Computed values

Compound  Case  Functional  Remark  Ground-state Bader charge of Mo [e]  QTAIM charge of Mo in the presence of the core hole, including the hole's charge [e]
Mo(110) surface with a 1/2 ML (2×1) oxygen overlayer in threefold sites  surface Mo atom (bonded to O and 10 Mo, and to 2 O of the adsorbate; 1.1 Å below the adsorbate-free surface's top heavy atom; Mo-O 2.10 Å, Mo-Mo 2.64 to 3.19 Å, Mo-adsorbate O 2.13 to 2.34 Å) beside intact adsorbed hexafluoroacetylacetone (enol), coverage 0.89 per nm²  r2SCAN on r2SCAN+rVV10 geometries  at best metastable, as a reacted form is lower  0.70  0.25